Simulation summary

compound, symmetry, case, functional, remark, result
AlTaTi, "P63/mmc, #194", "(10-10) face, 11.8-Å-thick slab", HSE12, -, density of states within about 0.2 eV of the Fermi level 0.409 states/eV per atom
InY3Mg2, "P-3m1, #164", "(10-10) face, 9.1-Å-thick slab", GGA-PBEsol, -, surface energy 1.20 J/m²
Ni4CoRuTa2, "Cmmm, #65", -, r2SCAN+rVV10, -, formation energy -0.29 eV per atom
SnNiLa3, "P63/mmc, #194", -, HISS, -, density of states within about 0.2 eV of the Fermi level 0.679 states/eV per atom
PtZr4Si, "P4/mcc, #124", -, vdW-DF3-opt2, -, density of states within about 0.4 eV of the Fermi level 1.020 states/eV per atom
B2 CoTi, "Pm-3m, #221", "Ag-on-Ti substitution, 25% Ag doping", PBEsol+SOC, -, density of states within about 0.4 eV of the Fermi level 0.862 states/eV per atom; net spin moment of the cell 0.003 μB; largest spin moment on one atom 0.002 μB
Zn3La2Ba, "P4/mmm, #123", "neutral Zn vacancy (14-fold site), supercell size: 24 atoms", HSE, -, density of states within about 0.4 eV of the Fermi level 0.799 states/eV per atom
calcium hexafluorotitanate (CaTiF6), "Fm-3m, #225", "(001) face, 16.5-Å-thick slab", r2SCAN+D3(BJ), -, calculated band gap 5.24 eV
In8AuNi3, "Ibam, #72", -, LDA, -, density of states within about 0.4 eV of the Fermi level 0.474 states/eV per atom
MoW2Nb3, "P4mm, #99", "(110) face, 4.5-Å-thick slab", GGA-PBEsol, -, surface energy 2.92 J/m²
Ga4Se3Te3, "Cm, #8", "(010) face, 8.1-Å-thick slab", r²SCAN, -, calculated smallest direct gap 1.832 eV
Pd8Au2Te, C2/m, -, HSE, -, density of states within about 0.4 eV of the Fermi level 0.471 states/eV per atom
In2MnZr6, "P-62m, #189", "neutral Zr self-interstitial, 27-atom host supercell, chemical potentials taken from the elemental phases", PET-OMat-S (machine-learned potential), -, formation energy 3.12 eV
PdTe2O5, C2/c, "neutral O interstitial, 32-atom cell", HSE, -, largest shift of a host atom 0.510 Å
Ba2Pd6SiAs, R-3m, -, r²SCAN, -, formation energy -0.74 eV per atom
ZnMgO2, "P4/nmm, #129", "(100) face, 4.5-Å-thick slab", r²SCAN, -, electron affinity 3.94 eV
SnIrBaGe, "P4/nmm, #129", -, r²SCAN, -, volume 27.1 Å³ per atom
D022 NbPd3, I4/mmm, "Au substituting for Pd (site 1 of 2), 1 in 27", LDA, -, density of states within about 0.4 eV of the Fermi level 0.519 states/eV per atom
Cr2MoW3, "P4/mmm, #123", "(101) face, 11.6-Å-thick slab", PBEsol+DMFT, -, largest lasting moment of a d shell in the paramagnet 0.985 μB; largest instantaneous moment of a d shell 2.241 μB; mass enhancement of the quasiparticles 1.322
Ir4ZrMg3, "Im-3m, #229", "neutral Mg vacancy, supercell size: 32 atoms", HSE, "doubtful: the average over energy may be far from the value at the Fermi level itself, and can even change the other way", density of states within about 0.4 eV of the Fermi level 0.288 states/eV per atom
Nb3S4, "P-3m1, #164", "two-dimensional structure, thickness 1 layer", HSE03, -, density of states within about 0.2 eV of the Fermi level 0.251 states/eV per atom
BiCu4Mg, "F-43m, #216", "As-on-Bi substitution, on 1 of 4 sublattice sites", HSE, -, substitution energy 0.02 eV
Ni3Ge2, "R-3m, #166", "(10-11) face, 8.3-Å-thick slab", HSE, -, work function 4.65 eV
InAuPd4, "C2/m, #12", -, HSE, -, density of states within about 0.2 eV of the Fermi level 0.294 states/eV per atom